Calculated properties

[r2SCAN + SOC] C38H38O4 (P-1): SOC-corrected r2SCAN band gap = 3.21 eV
[r2SCAN + SOC] Ga10O20PdSr3 (C2/m): SOC-corrected r2SCAN band gap = 2.45 eV
[r2SCAN + SOC] CdFrLiTe2 (I-4m2): SOC-corrected r2SCAN band gap = 1.69 eV
[r2SCAN + SOC] HI2Rb3 (P-3m1): SOC-corrected r2SCAN band gap = 3.82 eV
[r2SCAN + SOC] O6ReSb (P2_1/m): SOC-corrected r2SCAN band gap = 2.02 eV
[r2SCAN + SOC] C9H10Br2O (P-1): SOC-corrected r2SCAN band gap = 3.22 eV
[r2SCAN + SOC] Bi2GeO5 (C2/c): SOC-corrected r2SCAN band gap = 2.71 eV [measured: Bi2GeO5 (orthorhombic, Cmc21): optical gap = 3.35 eV (powder, nanostructure, from absorption edge near 370 nm, nanosheet microflowers, UV-vis diffuse reflectance)]
[r2SCAN + SOC] Se2SrTe (Pm): SOC-corrected r2SCAN band gap = 0.48 eV
[r2SCAN + SOC] Br5FTl2Zr (I4mm): SOC-corrected r2SCAN band gap = 2.59 eV
[r2SCAN + SOC] FO2V (Pbcm): SOC-corrected r2SCAN band gap = 3.15 eV
[r2SCAN + SOC] AsTe2Tl (R3m): SOC-corrected r2SCAN band gap = 0.00 eV [measured: AsTe2Tl (amorphous): optical gap = 0.62 eV (300 K)]
[r2SCAN + SOC] NaTe3 (P-3c1): SOC-corrected r2SCAN band gap = 0.64 eV
[r2SCAN + SOC] Rb2Zn(H2P2O7)2·2H2O (P-1): SOC-corrected r2SCAN band gap = 5.83 eV
[r2SCAN + SOC] HfO6Ti2 (C2/m): SOC-corrected r2SCAN band gap = 3.45 eV
[r2SCAN + SOC] O2RbY (R-3m): SOC-corrected r2SCAN band gap = 4.13 eV
[r2SCAN + SOC] C18H14FNO3S (P-1): SOC-corrected r2SCAN band gap = 3.43 eV
[r2SCAN + SOC] C4H6PtS6 (P2_1/c): SOC-corrected r2SCAN band gap = 1.17 eV
[r2SCAN + SOC] LiO6RbV2 (C2/c): SOC-corrected r2SCAN band gap = 3.22 eV
[r2SCAN + SOC] GaMo2NaO8 (C2/c): SOC-corrected r2SCAN band gap = 4.11 eV
[r2SCAN + SOC] Sr8AgBi5 (I-4): SOC-corrected r2SCAN band gap = 0.66 eV
[r2SCAN + SOC] Al2Br8Sr (P2/c): SOC-corrected r2SCAN band gap = 4.66 eV
[r2SCAN + SOC] BaGa2O6Si (C2/c): SOC-corrected r2SCAN band gap = 3.58 eV
[r2SCAN + SOC] AgScSe2 (P-3m1): SOC-corrected r2SCAN band gap = 0.86 eV
[r2SCAN + SOC] In2PoSe2 (I4_1md): SOC-corrected r2SCAN band gap = 1.12 eV